Ru4Ta8CsS2 (Cmcm)
functional: r2SCAN+rVV10
remark: the magnetic order is undecided
highest magnetic moment on any atom: 0.27 μB
saturation magnetization: 0.05 T
magnitude of the spin polarization at the Fermi level: 8 %
lowest energy among non-FM spin configurations, referenced to FM: 0.0 meV per magnetic atom

Mg2ZnBeTe4 (I-4)
functional: HSE06 with spin-orbit coupling where it matters, at 300 K
HSE06 hole DOS mass: 0.91 m_e

tetragonal CsAuI3 perovskite (I4/mmm), (301) surface
functional: r2SCAN+rVV10
surface formation energy: 0.24 J/m^2

Ca2Nb2O7 (Fd-3m)
functional: HSE06
computed minimum direct energy gap: 2.93 eV
computed electronic band gap Eg with SOC included: 2.92 eV
lab value: Ca2Nb2O7 (phase not stated): band gap = 4.3 eV (powder)

Ir4LaCsGe2Si2 (P4mm)
functional: r²SCAN
enthalpy of formation: -0.61 eV/atom

PtFeB (Cmcm)
functional: r²SCAN
crystallographic density Dx: 13.32 g/cm^3
formation energy with respect to competing phases: 86 meV/atom
cohesive energy per atom: 5.72 eV/atom
density of states at the Fermi energy: 0.46 per eV per atom

Gd4PbSe3 (I4/mmm)
functional: r2SCAN+rVV10
magnetic moment: 0.00 μB per atom

Hf5Li2B8 (P-3m1)
functional: PBEsol, for its lowest face
surface formation energy per unit area: 0.45 J/m^2
work function: 3.06 eV

hexagonal InGdO3
functional: r²SCAN
computed bandgap energy: 2.41 eV

InSc2N (P6_3/mmc)
functional: r²SCAN
magnetic moment: 0.00 μB per atom

(01-15)-oriented Al2LiSbO6 surface (R3)
functional: r²SCAN
remark: may be polar
surface formation energy: 1.86 J/m^2

SnLa3N (Cmcm)
functional: r²SCAN
crystallographic density Dx: 6.66 g/cm^3
formation energy with respect to competing phases: 112 meV/atom
cohesive energy per atom: 5.00 eV/atom
density of states at the Fermi energy: 0.75 per eV per atom

Hg2Pd2Ba (I4/mmm)
functional: r²SCAN
computed bandgap energy: 0.00 eV

HfGaGdCaO6 (Pc)
functional: r²SCAN
crystallographic density Dx: 7.53 g/cm^3
formation energy with respect to competing phases: 37 meV/atom
cohesive energy per atom: 6.51 eV/atom

LiPr2Ni2 (P4/mbm)
functional: r²SCAN
crystallographic density Dx: 6.16 g/cm^3
density of states at the Fermi energy: 0.742 per eV per atom

TlP (P-3m1)
functional: r2SCAN+rVV10
G: 9 GPa
Young's modulus: 25 GPa